First-principles data

Crystal  System  Functional  Remark  Result
BeTe (110) on top of CrN (100)  -  r²SCAN+rVV10  -  work of separation W_sep 0.41 J m-2; minimum distance across the interface d_min 3.07 angstrom; interfacial dipole energy -0.22 eV
DyH2 (111) on top of ZnSe2 (100)  -  r²SCAN+rVV10  -  minimum distance across the interface d_min 2.68 angstrom; interfacial dipole energy -1.47 eV
Pnma CoB(001) on P63mc BeO(10-10)  -  r²SCAN+rVV10  -  minimum distance across the interface d_min 1.49 angstrom; interfacial dipole energy 0.95 eV
1L-h-BN/In (101) interface  -  r²SCAN+rVV10  -  work of adhesion W_adh for rigid separation 0.283 J m-2; sheet-to-surface distance 3.654 angstrom; contact work function 3.919 eV; ΔE_vac on adding the sheet -0.380 eV
Ca(001) on AlN(10−10) (wurtzite structure)  -  r²SCAN+rVV10  this method failed its lab check  work of separation W_sep 1.70 J m-2; interfacial work of adhesion (bounded above by 2γ of the metal) 1.10 J m-2; Young's contact angle 0 degrees
Nb3Sn (110) on top of GdAlO3 (001)  -  r²SCAN+rVV10  this method failed a lab check: work of separation  work of separation W_sep 2.40 J m-2
Nb3Os/AlGaSb2 (110) stack  -  r²SCAN with HSE06 band edges  this method failed its lab check  n-type barrier height 0.44 eV; p-type barrier height 0.41 eV
Fm-3m BaF2(110) on P42/mnm RuO2(100)  -  r²SCAN+rVV10  this method missed its lab check  static relative permittivity of the film normal to the interface 7.42
monoclinic Ga2O3 (100) on top of ZnSe (110)  -  r²SCAN+rVV10  -  work of separation W_sep 0.29 J m-2; minimum distance across the interface d_min 2.25 angstrom; interfacial dipole energy -0.01 eV
Rh3Hf on amorphous Al2O3  -  DFT-r2SCAN  a learned potential made the glass; this method failed a lab check: effective work function on HfO₂  effective gate work function φm,eff 4.355 eV
cubic ZrO2 (110) (distorted by relaxation) on top of Ti (0001)  -  r²SCAN+rVV10  this method missed its lab check  electronic contribution to the film's out-of-plane dielectric constant 5.02
CoSi/Si (110) stack  -  DFT-r2SCAN  -  interfacial energy 1.64 J m-2
Sb2Se3 (100) on top of Li3NbO4 (110)  -  r²SCAN+rVV10  -  work of separation W_sep 0.28 J m-2; minimum distance across the interface d_min 2.26 angstrom; interfacial dipole energy 0.62 eV
crystalline Ru3Ta/ZrO2 interface, with 2 O/nm² at the interface  -  r²SCAN with HSE06 band edges  a learned potential made the glass; doubtful  p-type barrier height 3.559 eV
tellurium occupying the germanium site at the interface of GaAs grown on (110)-oriented germanium  1.46·10¹⁴ at./cm²  DFT-HSE06  -  site energy w.r.t. the main interface site (substitutional, bulk-like Ge) 0.30 eV; energy with respect to the main interfacial site when replacing Ge in the first atomic layer of germanium 0.00 eV
W in place of Ti at the interface of TiN(001) on Si(001)  0.67×10¹⁴ per cm²  DFT-r2SCAN  the contact is strongly strained; an idealized interface; this method failed its lab check  segregation energy E_seg from the TiN interior -0.94 eV